Computed values

formula & symmetry & functional & single-crystal elastic constant C44 [GPa] & maximum spin magnetic moment on a single atom [μB] & Poisson's ratio (Voigt–Reuss–Hill average) & polycrystalline longitudinal sound velocity [km s⁻¹] & v_t (polycrystal) [km s⁻¹] & elastic-constant Debye temperature T_D [K] \\
\hline
MoNiCl6 & R-3 & r2SCAN & 33.29 & 1.523 & 0.203 & 4.605 & 2.812 & 333.6 \\